First-principles data

amorphous InGaZnO<sub>4</sub> quenched at 270 K/ps, O atom (bonded to 1 In, 1 Ga and 2 Zn at 1.89 to 2.22 Å), melt-quench model no. 6, without defects by r²SCAN with semicore states (remark: such values missed their lab check; a learned potential made the glass) → ¹⁷O quadrupole coupling constant (C_Q) 3.04 MHz
gaseous AlHF2⁺, doublet, cation of: difluorohydridoaluminium by ωB97X-D3(BJ) → Hirshfeld partial charge on aluminum 1.16 e, Hirshfeld partial charge on hydrogen 0.24 e, q<sub>Hirshfeld</sub> per F atom -0.20 e, Hirshfeld spin population on the Al atom 0.22, Hirshfeld spin population on the H atom 0.70, Hirshfeld spin population per F atom 0.04
overlayer of O atoms on HfSi(210) (Si termination, b < c < a), A = 1.07 nm² by optB88-vdW//rev-vdW-DF2 (remark: not checked against measurements) → average formation energy per adsorbate at a coverage of 13.1 nm⁻², relative to gas-phase O<sub>2</sub> -4.06 eV, average formation energy per adsorbate at a coverage of 15.0 nm⁻², relative to gas-phase O<sub>2</sub> -4.03 eV
h-BN [P63/mmc], Rh on B's site by DD-RSH-CAM → emission FWHM at 300 K for hole capture in charge state -1 0.64 eV
gaseous Co(allyl), name: (allyl)cobalt by binary-encounter-Bethe (BEB) theory on Hartree-Fock orbitals with an ωB97M-V threshold (remark: not checked against measurements; its ionization threshold is unsure; Hartree-Fock's electronic state may differ from DFT's) → total ionisation cross section σ<sub>ion</sub> for 8 eV electrons 0.245 Å², total ionisation cross section σ<sub>ion</sub> for 10 eV electrons 0.821 Å², total ionisation cross section σ<sub>ion</sub> for 12 eV electrons 1.42 Å², total ionisation cross section σ<sub>ion</sub> for 15 eV electrons 2.62 Å², total ionisation cross section σ<sub>ion</sub> for 20 eV electrons 4.79 Å², total ionisation cross section σ<sub>ion</sub> for 30 eV electrons 7.91 Å²
methylated amorphous SiO2 (a model of SiOCH), with 2.8 Si-CH3 and 1.4 OH per nm², 1-hexene adsorbed, 1.45 nm² cell by transition-state theory on optB88-vdW//r²SCAN+rVV10 (remark: not checked against measurements; one patch of a glass that a learned potential made; the slab may have a lower form) → Arrhenius activation energy of molecular desorption at 250 °C 0.75 eV, lg(k<sub>des</sub>/s⁻¹), molecular desorption, T = 150 °C 8.1, lg(k<sub>des</sub>/s⁻¹), molecular desorption, T = 250 °C 9.9, lg(k<sub>des</sub>/s⁻¹), molecular desorption, T = 350 °C 11.0, lg(k<sub>des</sub>/s⁻¹), molecular desorption, T = 450 °C 11.8
As in place of one Si atom 2.7 Å below the Si-terminated IrSi(011) surface, axes b < a < c by RPBE on rescaled rev-vdW-DF2 geometries (remark: the same calculation in rev-vdW-DF2 missed its lab check on pure metals) → substitutional impurity formation energy (μ_As set by gaseous AsH<sub>3</sub> minus 3/2 H<sub>2</sub>, μ_Si by bulk solid Si) 0.85 eV
free-standing β-Ga<sub>2</sub>O<sub>3</sub> (010) slab (C2/m phase) with 10 cation layers, Miller indices referred to a 12.2 × 3.0 × 5.8 Å cell, under +2% biaxial strain, clean surfaces by LDA on r²SCAN+rVV10 geometries (remark: not checked against measurements) → surface energy σ (mean of both faces, relative to the equally strained crystal) 1.57 J/m², energy relative to the bulk β (C2/m) phase without strain 395.5 meV per cation, energy of the equally strained crystal that it was cut from relative to the bulk β (C2/m) phase without strain 43.6 meV per cation, absolute electrostatic potential energy difference between the vacuum regions on either side of the slab 0.00 eV